Formula, Space group, Functional, Volume [Å³/atom]
Mo9O26Cl2, Cm, r2SCAN+rVV10, 14.4
Cu-Ta-Al compound Cu2TaAl, "C2/m, #12", r²SCAN, 13.7
AlNbMoO7, Pnma, r2SCAN+rVV10, 14.3
bismuth manganese fluoride (BiMnF6), "P42/m, #84", r2SCAN+U+rVV10, 12.3